According to r2SCAN+U, BaCrF4 (I4/mcm) has a bulk modulus of 61 GPa.
At the r²SCAN level, Sr7Pt3 (Pnma) shows a bulk modulus of 30 GPa.
At the r²SCAN level, K2Au3 (Immm) shows a bulk modulus of 40 GPa.
According to r²SCAN, MnCoAl12 (Amm2) has a bulk modulus of 107 GPa.